Task: estimate the r²SCAN result for GaN in F-43m (in tension along [110], other stresses relaxed) (remark: on a k-mesh that may miss the band edges).
Answer: theoretical band-gap energy at 27.5% tensile elongation 0.80 eV, theoretical band-gap energy at 30% tensile elongation 0.75 eV and theoretical band-gap energy at 32.5% tensile elongation 0.77 eV

Q: What does HSE give for a substitutional N impurity at the O site complexed with a substitutional La impurity at the Zr site in zircon (ZrSiO4) (most stable geometry for each charge state) (remark: the spin is unsure; the supercell may bias an open shell's anisotropy; not checked against measurements)?
A: The minimum principal component of the elastic dipole tensor for q = 0 (positive = expansive) is 24.9 eV, the P2 (q = 0), elastic dipole tensor eigenvalue with P1 ≤ P2 ≤ P3 (positive for expansion) is 27.4 eV and the largest eigenvalue of the defect force-dipole tensor at charge 0 (positive when the defect expands the lattice) is 31.3 eV.

Task: estimate the r²SCAN result for an O atom (bonded to 1 Ga and 3 Zn; to 1 Ga and 2 Zn without the defect; 3.87 Å from the defect) at interstitial H (charge -1; as a hydroxyl; nearest metals Zn at 2.4 Å, Zn at 2.5 Å, Zn at 2.6 Å, Zn at 2.6 Å and Ga at 3.2 Å) in amorphous Ga-Zn oxide (Ga:Zn = 1:2) (remark: not checked against measurements; a learned potential made the glass; metals trap two of the electrons, and in HSE06 such forms are almost never as stable as charge +1; includes a lasting rearrangement of the glass; without the cell's charged background, about 0.2 eV higher per unit of positive charge; with the core hole its sign may differ).
Answer: ΔEB(O 1s, initial state) with respect to the pristine-film O average -0.43 eV and initial-state ΔBE(O 1s) vs. the same atom without the defect -0.35 eV

Q: What does r2SCAN+rVV10 give for a 3-atom W cluster on α-cristobalite SiO2(101) with 4.9 Si-H per nm² (remark: this method missed its lab check; reactions weren't searched for, so a lower one may exist)?
A: The energy difference E(surface bonds broken) − E(lowest intact form) is -3.82 eV.

Task: estimate the r2SCAN+rVV10 result for a freestanding (101)-oriented monoclinic HfO2 (P21/c) thin film with a thickness of 8 cation layers (with 3 adsorbed H2O per face in a 41 Å² surface unit cell) (remark: not checked against measurements).
Answer: average surface M–O_3c bond length 2.08 Å, mean net Bader charge of surface O coordinated to 3 metal atoms -1.30 e, average bond length d_avg between surface OH and its 1 coordinating cation 2.06 Å, mean QTAIM charge of surface OH with 1 nearest-neighbour cation -0.69 e, average metal–OH bond length of surface μ_2-OH 2.14 Å and average q_Bader of surface OH bound to 2 cations -0.69 e

Task: estimate the r2SCAN with a full core hole result for an O atom (of a hydroxyl; neighbours In at 2.20 Å (which has 6 O), In at 2.23 Å (6 O), In at 2.29 Å (6 O); H at 0.995 Å; 1.0 Å from the defect) at interstitial H (charge +1; as a hydroxyl; nearest metals In at 2.6 Å, In at 2.7 Å, In at 2.7 Å, In at 2.8 Å and In at 3.0 Å) in amorphous In-Zn-O with In:Zn = 5:1 (1 eV line broadening, absolute energy scale set by the measured peak of ZnO) (remark: such values missed their lab check; a learned potential made the glass).
Answer: O K-edge absorption onset at a cross section of 0.25 Mb 533.43 eV, E_centroid (O K-edge XAS, 528–548 eV) 539.13 eV, O K-edge XAS peak position (1st of 2 peaks) 535.1 eV and E_peak (O K-edge XAS, 2nd of 2 peaks) 539.2 eV

Q: What does r²SCAN give for a suspended (110)-oriented film, 3.1 nm in thickness, of cubic AlPt in P213 (54 atomic planes, top and bottom Al-terminated, each 0.65 Å from the next Al/Pt plane as cut, 300 K, [001] transport direction, from projections on atom-centered spheres)?
A: The ballistic conductance projected onto layer 1 from the top (Al), normalised to the total is 1.2 %, the relative contribution of atomic layer 2 from the top (aluminum and platinum) to the ballistic conductance is 5.2 %, the ballistic conductance projected onto layer 3 from the top (Pt), normalised to the total is 5.0 %, the ballistic conductance projected onto layer 4 from the top (Pt), normalised to the total is 3.5 %, the relative contribution of atomic layer 5 from the top (aluminum and platinum) to the ballistic conductance is 4.2 % and the ballistic conductance projected onto layer 6 from the top (Al), normalised to the total is 0.5 %.

Q: What does rev-vdW-DF2 give for Co(CO)4_ad → Co(CO)3_ad + CO_ad on H-precovered CoSi2(111) (Si-term., 8.1 H_ad/nm²) (in-plane cell area 1.12 nm²) (remark: the layer has a lower arrangement that the search missed)?
A: The stretched Co-C bond length in the TS geometry (bond breaking) is 2.43 Å, the ν_imag of the transition state (magnitude, slab frozen) is 63 cm⁻¹, the net atomic Bader charges summed over the adsorbate in the transition state is -0.60 e and the ΔZPE‡ (forward) is -0.03 eV.

Q: What does harmonic transition-state theory on r2SCAN+rVV10//rev-vdW-DF2 give for the reaction Hf(HN(CH3)2)(N(CH3)2)(NH2)* → Hf(N(CH3)2)(NH2)* + HN(CH3)2* on Hf/N-terminated HfN(100) (remark: the same calculation in rev-vdW-DF2 missed its lab check on barriers; the barrier may be too low, as DFT didn't follow the whole path)?
A: The 200 °C forward rate constant, log10(k/s⁻¹) is 6.1, the 300 °C forward rate constant, log10(k/s⁻¹) is 7.3, the 400 °C forward rate constant, log10(k/s⁻¹) is 8.2 and the log10 of the reverse rate constant in s⁻¹ at 300 °C, per site at unit coverages is 6.5.

Task: estimate the GGA-PBEsol result for randomly distributed Sb_Ru substitutional defects in hexagonal Ru in P63/mmc (c = 12.0/100 per lattice site).
Answer: theoretical density 12.3 g/cm^3 and volumetric strain with respect to the ideal crystal with an equal number of sites (error bar of at least 0.5 percentage points) 5.9 %

Q: What does r2SCAN+rVV10 give for the reaction S(g) → S(surface) on initially bare NiSi(010), in the setting Pnma, whose b is the shortest axis, after adsorbing 7.1 S per nm² (1.13 nm² cell) (remark: not checked against measurements; a rebuilt layer, which a real surface needn't reach; the starting surface has a lower form)?
A: The cumulative average reaction energy up to this coverage, starting from zero is -4.94 eV.

Task: estimate the HSE result for N_O + H near the interface of amorphous Al2O3 on amorphous InGaZn4O7 (distance from interface 1 into the amorphous InGaZn4O7: 2.2 Å) (remark: one site in one model; includes a wider rearrangement of the stack; the passivant doesn't stay bonded at the defect; an unsure charge correction; not checked against measurements).
Answer: dissociation energy for release of a free H atom, defect charge q = +4 in both initial and final states 3.07 eV

Task: estimate the HSE06 on r2SCAN geometries result for an O atom (bonded to 1 In and 2 Ga at 1.84 to 2.17 Å) in amorphous In-Ga-O with In:Ga = 2:1 (defect-free, melt-quenched sample 7) (remark: such values missed their lab check; a learned potential made the glass).
Answer: ¹⁷O C_Q 4.70 MHz

Task: estimate the LDA result for perovskite-type BaTiO3 in which lanthanum replaces 3 of the barium atoms and aluminum replaces 3 of the titanium atoms in 8 formula units (Cm (No. 8), single SQS cell at zero stress, a ≤ b ≤ c in the pseudocubic setting) (remark: the same calculation in PBEsol on the r2SCAN+rVV10 structure missed its lab check).
Answer: electronic dielectric constant along a 5.70, electronic dielectric constant ε∞ along b 5.78 and optical permittivity ε∞ along c 5.78

Task: estimate the HSE06 on r2SCAN geometries result for heavily manganese-doped silicon (Fd-3m, 3.12% of sites substituted, 1.5×10²¹ cm⁻³) (without spin-orbit coupling, periodic arrangement of neutral dopant atoms, undoped bulk r2SCAN cell dimensions) (remark: not checked against measurements; its carriers are neither clearly free nor bound).
Answer: EC(doped) − EC(undoped) with the host cores aligned 0.112 eV, retained spectral weight at the conduction band minimum (CBM) 87 % and Mn contribution to the conduction band minimum 11 %

Q: What does HSE06 ΔSCF on r2SCAN geometries give for a substitutional Re impurity at the Ga site in beta-Ga2O3 (charge +4, on the Ga site with 4 O at 1.84 to 1.87 Å, atom: Ga with 6 O at 1.90 to 2.33 Å, 3.7 Å from the defect) (remark: such values missed their lab check, which had only other elements)?
A: The gallium 2p core-electron binding energy minus its value at the same site in the defect-free lattice is 1.46 eV and the Ga 2p core-level binding energy shift relative to the average over Ga sites in the perfect crystal is 1.42 eV.

Q: What does optB88-vdW on rev-vdW-DF2 geometries give for an ordered monolayer of the amine C8H19N (R-NH2 → RNH2*, R = octyl) on bare AlN(10-10) (remark: not checked against measurements; a small difference, which magnifies errors; at one density or more, protons moved, so the layer isn't quite the equation's product)?
A: The energy change per molecule added on taking the packing density from 2.59 to 3.24 per nm² (negative if energy is released) is -3.5 eV and the energy change per molecule added on taking the packing density from 3.24 to 4.32 per nm² (negative if energy is released) is -3.1 eV.

Task: estimate the ωB97M-V//r2SCAN+rVV10 result for the ligand transfer O* + WOF4 → O-WOF3* + F*, which hands F to a top Mo atom (originally bonded to 6 O) on bare (010) surface of α-MoO3 (surface area of 1.29 nm² per cell) (remark: not checked against measurements; the slab may be too thin).
Answer: ΔE_ads before reaction (negative if bound) -0.64 eV, reaction energy from the separated reactants to the product 0.41 eV and reaction energy relative to the separated reactants, at the most favorable site found 0.23 eV

Q: What does harmonic transition-state theory on r2SCAN+rVV10//rev-vdW-DF2 give for the reaction Al(C2H5)3* → Al(C2H5)2* + C2H5* on Al/Cu-terminated θ-CuAl2(101) (remark: the same calculation in rev-vdW-DF2 missed its lab check on barriers; it probably has a faster way to split; no saddle, as the path falls straight to the products)?
A: The 200 °C forward rate constant, log10(k/s⁻¹) is 11.2, the 300 °C forward rate constant, log10(k/s⁻¹) is 11.4, the 400 °C forward rate constant, log10(k/s⁻¹) is 11.4, the log10 of the reverse rate constant in s⁻¹ at 300 °C, per site at unit coverages is 7.3 and the log10 of the probability of reaction per surface impingement from the gas at 300 °C is 0.0.

Task: estimate the HSE result for Ag on Si's site in 3C-SiC in F-43m (3C polytype, charge +1, spin 1, about C3v symmetry, nucleus: Si with 4 C at 1.88 to 1.89 Å, 1.88 Å from the atom with the most spin, mean of 3 alike).
Answer: site spin magnetisation (Voronoi-cell integration) 0.003 electrons, spin-up minus spin-down s occupation in the atom's PAW sphere -0.002 electrons, p-projected spin magnetization within the atom's PAW sphere -0.005 electrons and integrated d spin density inside the atomic PAW sphere 0.007 electrons

Task: estimate the harmonic transition-state theory on r2SCAN+rVV10//rev-vdW-DF2 result for the dissociation step *Ir(CO)2 → *Ir(CO) + *CO on the (100) facet of Ir (remark: the same calculation in rev-vdW-DF2 missed its lab check on barriers; DFT didn't follow the whole path).
Answer: 200 °C forward rate constant, log10(k/s⁻¹) 11.7, 300 °C forward rate constant, log10(k/s⁻¹) 11.8, 400 °C forward rate constant, log10(k/s⁻¹) 11.9 and log10 of the reverse rate constant in s⁻¹ at 300 °C, per site at unit coverages 9.6

Task: estimate the r²SCAN result for an O interstitial in c-In2O3 (charge -2, C3 symmetry, local vibrational mode: the highest of 3, 2-fold degenerate) (remark: its lab check passed, but had no case like this).
Answer: harmonic ¹⁶O → ¹⁸O isotope shift for the defect O atom -5.3 cm⁻¹

Q: What does HSE give for P on Si's site near the interface of Si4O5N2 on Si(001) (1.6 Å into the amorphous Si4O5N2 from interface 2, at a site bonded to 1 N + 3 O, Fermi level at the VBM of Si, against black P and Si) (remark: one site in one model; not checked against measurements)?
A: The E^f (q = +1) is 2.22 eV.

Q: What does r2SCAN+rVV10 give for Pb single atom + V_Se(top) + V_Se(bottom), nearest pair, in free-standing 1T-HfSe2 monolayer (at the site where it adsorbs) (remark: the spin state depends on the k-mesh)?
A: The site-projected moment of Pb (Hirshfeld scheme) is 0.41 μB and the total magnetisation is 2 μB.